compound	symmetry	case	functional	result
ZnMn₂SiS₅	Pmn2₁, no. 31	-	r2SCAN+rVV10	net moment 0.00 μB per atom
RhIr₂S₅	P1̄, no. 2	-	r2SCAN+rVV10	density 8.56 g/cm³; cohesive energy 5.00 eV/atom; states at Fermi level 0.363 per eV per atom
CrRh₃O₆	P2/c, no. 13	-	r2SCAN+U	largest atomic moment 2.42 μB; magnetisation 0.00 T; lead of parallel spins over the best other order -20 meV per magnetic atom
In₂WN₄	R3̄, no. 148	non-spin-polarized	r2SCAN meta-GGA	volume 16.7 Å³ per atom